Calculated properties

Ag3Cu2 (1 0 1) surface [P4/nmm, No. 129], 8.4 Å thick film by HSE12 → calculated VBM–CBM gap 0.00 eV
Y3AsS2 (10-10) surface [P-3m1, No. 164], 3.4 Å thick film by HSE06 (remark: doubtful: the k-points may have missed a band edge, or a crossing of bands) → calculated VBM–CBM gap 0.60 eV
BaPtTe [P63/mmc], (11-20) surface, 6.9 Å film by HSE06 → calculated VBM–CBM gap 1.09 eV
chalcopyrite CdSiAs2 [I-42d] by DD-RSH-CAM → calculated VBM–CBM gap 1.29 eV [experimental value: band gap 1.55 eV (chalcopyrite)]
Zr2Fe8SiGe3 [Amm2, No. 38] by GGA-PBEsol → calculated VBM–CBM gap 0.00 eV
HfTiS2Se2 [C2/m, No. 12] by r2SCAN+D3(BJ) → calculated VBM–CBM gap 0.00 eV
Ba2Pt3 (1 1 0) surface [Cmce, No. 64], 4.9 Å thick film by r2SCAN+D3(BJ) → calculated VBM–CBM gap 0.48 eV
Ca2NCl (11-20) surface [P63/mmc, No. 194], 9.0 Å thick film by HSE06 → calculated VBM–CBM gap 2.15 eV